Calculated properties

According to r2SCAN, MgAg2TeSe4 (space group Imma, orthorhombic) (Imma ordering, 46% unlike pairs) has a ΔHf of -0.4 eV/atom. According to HISS+SOC, Cd3Be2Se4Te (space group Imm2) has a calculated smallest valence-to-conduction band gap at the same k-point of 1.881 eV. According to r²SCAN0, Na2AlGaSSe3 (space group P1) has a calculated bandgap energy of 4.5 eV. At the MACE-MPA-0 (machine-learned potential) level, ZnNi5 (space group P-62m) shows a bulk modulus K of 173 GPa. At the PET-OMAD-S (machine-learned potential) level, Ga5Al2As3Sb4 (space group R3m, rhombohedral) shows a bulk modulus K of 54 GPa. At the PBEsol level, LiLaAu2Zn2 (space group C2/m, monoclinic) (remark: doubtful: it relaxed to a cell whose proportions differ from the given one's by over 8%) shows a density of states N(E) averaged over approximately EF ± 0.2 eV of 0.532 states/eV per atom, a Hill shear modulus of 21.76 GPa, a polycrystalline Young's modulus (Hill) of 59.93 GPa, a C11 of 140.0 GPa, a C12 of 75.72 GPa and a C13 of 54.60 GPa. At the PET-OMAD-S (machine-learned potential) level, Ca5Mg4Al (space group P4/mmm, tetragonal) shows a volume per atom of 29 Å³/atom. At the r2SCAN level, VNi2Si (space group P2_1/m, monoclinic) (at 10 GPa) shows a first-shell Ni bond distance (max.) of 2.702 angstrom and a volumetric change of -4.199 %.